Computed values

Q: What does r²SCAN give for Nb2O5 in Cmm2 (no spin)?
A: The ΔH_f is -2.9 eV per atom.
Experiment gives Nb2O5 (phase not stated) a formation enthalpy of -1940 kJ/mol (298 K).

Q: What does HSE06 give for CdCl2-type CdBr₂ in R3̄m, rhombohedral?
A: The theoretical minimum direct band gap is 4.19 eV.
Experimentally, CdBr2 (R-3m) has a band gap of 4.47 eV.

Task: estimate the HSE06+D3 result for CaSnI₄ (calcium tin iodide) in Pmm2, orthorhombic.
Answer: theoretical minimum direct band gap 1.92 eV, theoretical fundamental gap including spin–orbit effects 1.64 eV, mass density 4.70 g/cm3 and signed distance to the hull of all other phases (positive above) 61 meV per atom

Q: What does HSE06 give for BaLiNa₂H₄F in I4/mcm, tetragonal?
A: The theoretical band gap is 3.9 eV.

Task: estimate the r²SCAN result for Y₃InC (yttrium indium carbide) in Pm3̄m, cubic.
Answer: mass density 5.50 g/cm3, signed distance to the hull of all other phases (positive above) -118 meV per atom and DOS at the Fermi level 0.06 per eV per atom

Task: estimate the HSE06 result for InAlO₃ (indium aluminum oxide) in P6₃/mmc, hexagonal.
Answer: theoretical minimum direct band gap 4.44 eV

Q: What does r²SCAN+rVV10 give for spinel Al₂ZnS₄?
A: The conduction-band effective mass is 0.43 m0.

Q: What does isotropic Eliashberg theory in r²SCAN give for L12 Al₃Ti in Pm3̄m, cubic?
A: The T_c obtained from the isotropic Eliashberg equations with the r²SCAN functional is 0.0 K.